* trigonal V$_{2}$N (#162), magnesium diffusion by exchange with a vacancy, substituting for V, as a complex with a vacant V site: RPBE on r2SCAN geometries (remark: not checked against measurements; activation energies built on it missed their lab check) migration barrier (within the (001) plane) 2.62 eV, upper bound on the migration barrier (in all three dimensions) 2.66 eV, top of the highest hop in which the guest moves (above the lowest guest-vacancy pair) 1.34 eV
* Ni2Al3 (P-3m1), Mn migration by the vacancy mechanism, on Ni's site, paired with a vacancy of Ni: PBEsol on r2SCAN geometries (remark: not checked against measurements; the whole cell distorts, so it may depend on the cell's size; activation energies built on it missed their lab check) migration barrier (within the (001) plane) 2.44 eV, upper bound on the migration barrier (in all three dimensions) 2.69 eV, top of the highest hop in which the guest moves (above the lowest guest-vacancy pair) 1.84 eV
* cubic Mo$_{3}$Al (#223), antimony diffusion by exchange with a vacancy, initial configuration Sb on Mo site plus V(Mo), ground-state pair has Sb shifted to the Al site: RPBE on r2SCAN geometries (remark: not checked against measurements; an upper bound; activation energies built on it missed their lab check) migration barrier (in all three dimensions) 3.47 eV, top of the highest hop in which the guest moves (above the lowest guest-vacancy pair) 1.81 eV
* hexagonal Re (#194), bismuth diffusion by exchange with a vacancy, substituting for Re, as a complex with a vacant Re site: RPBE on r2SCAN geometries (remark: not checked against measurements) migration barrier (in all three dimensions) 1.98 eV, top of the highest hop in which the guest moves (above the lowest guest-vacancy pair) 0.67 eV, solute-vacancy binding energy (positive if they attract) 0.84 eV